Calculated properties

HSE06 on r2SCAN geometries gives an In atom (bonded to 6 O; 3.85 Å from the defect) at interstitial H (charge +1; as a hydroxyl; nearest metals Ga at 2.4 Å, In at 2.6 Å, In at 2.7 Å, Zn at 2.8 Å and In at 3.0 Å) in amorphous In-Ga-Zn oxide (In:Ga:Zn = 3:1:1) (remark: such values missed their lab check, which had only other elements; a learned potential made the glass) a ¹¹⁵In quadrupole coupling C_Q (eQV_zz/h) of 281 MHz.